DFT-PBEsol predicts that CaSr7As4 (R3m, no. 160) has a theoretical E_gap of 0.0 eV.
PBE0 gives GaCdCuS3 (Cm, no. 8) a theoretical E_gap of 2.1 eV.
HISS gives Al4Pt (R-3m, no. 166) (on the lattice of NiAl4) a theoretical E_gap of 0.0 eV.
DFT-r2SCAN predicts that Pt8CuMn (P4/m, no. 83) (remark: not the ground state) has a theoretical E_gap of 0.0 eV.